First-principles data

Calculations on Mn3FeIr4 (Pmmm, No. 47) with r2SCAN meta-GGA yield a real part of the relative permittivity at 633 nm of 9.0 and an imaginary permittivity ε″ at 633 nm of 48.

Calculations on ScIn2 (Cmmm, No. 65) with r2SCAN meta-GGA yield a real part of the relative permittivity at 633 nm of -5.9 and an imaginary permittivity ε″ at 633 nm of 27.

Calculations on Nb5W4Al (P4/mmm, No. 123) with r2SCAN meta-GGA yield a real part of the relative permittivity at 633 nm of -3.9 and an imaginary permittivity ε″ at 633 nm of 29.

With r2SCAN meta-GGA, we obtain for Ag3Au7Zn2 (P2/m, No. 10) a real part of the relative permittivity at 633 nm of -17 and an imaginary permittivity ε″ at 633 nm of 7.9.

Calculations on Mg2AgSn (P4/mmm, No. 123) with r2SCAN meta-GGA yield a real part of the relative permittivity at 633 nm of -7.3 and an imaginary permittivity ε″ at 633 nm of 25.

With r2SCAN meta-GGA, we obtain for Ni10GaB3 (Fm-3m, No. 225) a real part of the relative permittivity at 633 nm of -3.9 and an imaginary permittivity ε″ at 633 nm of 21.

With r2SCAN meta-GGA, we obtain for Sc2AuC (P63/mmc, No. 194) a real part of the relative permittivity at 633 nm of 17 and an imaginary permittivity ε″ at 633 nm of 18.

Calculations on NdMnGeH (P4/nmm, No. 129) with r2SCAN meta-GGA yield a real part of the relative permittivity at 633 nm of 9.4 and an imaginary permittivity ε″ at 633 nm of 18.

Calculations on Sr2Au4ZnGe3 (P-4m2, No. 115) with r2SCAN meta-GGA yield a real part of the relative permittivity at 633 nm of 1.2 and an imaginary permittivity ε″ at 633 nm of 17.

With r2SCAN+rVV10, we obtain for Cu7As (Pmmn, No. 59) a real part of the relative permittivity at 633 nm of -13 and an imaginary permittivity ε″ at 633 nm of 11.

Calculations on YMg11Pt (C2/m, No. 12) with r2SCAN meta-GGA yield a real part of the relative permittivity at 633 nm of -15 and an imaginary permittivity ε″ at 633 nm of 19.

With r2SCAN meta-GGA, we obtain for Zr2RuZn (P4/mmm, No. 123) a real part of the relative permittivity at 633 nm of 3.2 and an imaginary permittivity ε″ at 633 nm of 27.

Calculations on Co2TiSn (P63/mmc, No. 194) with r2SCAN meta-GGA yield a real part of the relative permittivity at 633 nm of 8.5 and an imaginary permittivity ε″ at 633 nm of 27.

Calculations on CaY4Te5 (I4/m, No. 87) with r2SCAN+rVV10 yield a real part of the relative permittivity at 633 nm of -0.51 and an imaginary permittivity ε″ at 633 nm of 2.3.

Calculations on Ba3Al2SnGe (Imm2, No. 44) with r2SCAN meta-GGA yield a real part of the relative permittivity at 633 nm of 8.0 and an imaginary permittivity ε″ at 633 nm of 13.